formula; space group; system; method; remark; result
TiIrPt2; P4/mmm, no. 123; -; WC; -; calculated band gap E_g 0.00 eV
CdInSbTe; R3m; -; HSE06 hybrid DFT; -; calculated band gap E_g 0.72 eV
TiTa2Ge2Si4; C222, no. 21; -; MACE-MPA-0 (machine-learned potential); -; "Voigt–Reuss–Hill shear modulus 128.9 GPa; Young's modulus (Voigt–Reuss–Hill average) 317.9 GPa; Poisson's ratio from the Hill-averaged bulk and shear moduli 0.234; longitudinal sound speed in the polycrystalline material 6.701 km/s; transverse elastic wave velocity in the polycrystal 3.951 km/s; Θ_D (elastic) 529.5 K"
Nb4InC2O; P-6m2; -; DFT (PBEsol); -; formation energy -0.88 eV atom⁻¹
PbHg2ZnSe4; Pm, no. 6; -; BEEF-vdW; doubtful: the gap is so narrow that the bands may be inverted; electron effective mass 0.25 m_0
Ni2AgSb; Fm-3m, no. 225; -; DFT-LDA; -; "N(E) within ~0.2 eV of E_F 0.519 states/eV per atom; avg. Fermi velocity v_F 6.127 10⁵ m/s"
NaSrAs; F-43m, no. 216; lattice parameters set to NaSrP values; SCAN; -; calculated band gap E_g 1.95 eV
ScCoFeGe2; I-4m2, no. 119; -; HSE06 hybrid DFT; -; calculated band gap E_g 0.00 eV
MgSnHg2S4; I-42m, no. 121; -; DFT (PBEsol); doubtful: the cell is unstable against strain in DFT; "elastic stiffness constant C11 63.37 GPa; elastic stiffness constant C12 52.61 GPa; elastic stiffness constant C13 46.88 GPa; elastic stiffness constant C33 55.63 GPa; elastic stiffness constant C44 -13.01 GPa"
Ca2Rh2Zn; Immm, no. 71; -; r²SCAN+SOC; -; mean atomic volume 20.0 Å³/atom
RbBeCl3; Cmc21, no. 36; uniaxial strain ∥ [001]: +0.8%; DFT (PBEsol); -; "lowest zone-center optical phonon frequency (negative if imaginary) 33.95 cm⁻¹; ⟨ε_∞⟩ 2.555; directionally averaged long-wavelength refractive index 1.598"
ordered CdS0.75Te0.25; Cm, no. 8; uniaxial strain ∥ [100]: -1.5%; HSE06 hybrid DFT; -; "maximum first-shell bond length around sulfur 2.606 Å; mean ε_trans 0.518 %"
Ru5Ni; P-6m2; -; DFT (PBEsol); -; lowest zone-center optical phonon frequency (negative if imaginary) 83.41 cm⁻¹
Pt5Mg; P4/mmm, no. 123; -; MACE-MPA-0 (machine-learned potential); -; mean atomic volume 15.6 Å³/atom
Mo2Co5NiAl4; I4/mmm, no. 139; -; EAM (force field); doubtful: it relaxed to a cell whose proportions differ from the given one's by over 8%; "Voigt–Reuss–Hill shear modulus 34.02 GPa; Young's modulus (Voigt–Reuss–Hill average) 92.55 GPa; highest phonon frequency at q = 0 for the cell used in the calculation 306.0 cm⁻¹; energy of mixing ΔE_mix (reference states: MoNi3Al2 and MoCo3Al2, both in space group P4/mmm) -1.333 meV/atom; Poisson's ratio from the Hill-averaged bulk and shear moduli 0.360; longitudinal sound speed in the polycrystalline material 4.879 km/s"
Ga5N4As; Imm2; -; DFT (PBEsol); -; "transverse elastic wave velocity in the polycrystal 3.592 km/s; Θ_D (elastic) 504.8 K"